DFT results

Within r²SCAN+rVV10, trigonal As₈Sb₆Te₂₁ (P31c) is found to have an energy cost of exfoliation per unit area (ΔE_exf) of 16.7 meV Å⁻².
trigonal V₇CH₃Se₁₄ (P3) was studied in r²SCAN+rVV10, where its energy cost of exfoliation per unit area (ΔE_exf) equals 13.4 meV Å⁻².
Within optB86b-vdW, hexagonal tantalum disulfide (P6₃mc) is found to have an energy cost of exfoliation per unit area (ΔE_exf) of 26.8 meV Å⁻².
Within r²SCAN+rVV10, 1T-platinum ditelluride is found to have an energy cost of exfoliation per unit area (ΔE_exf) of 26.5 meV Å⁻².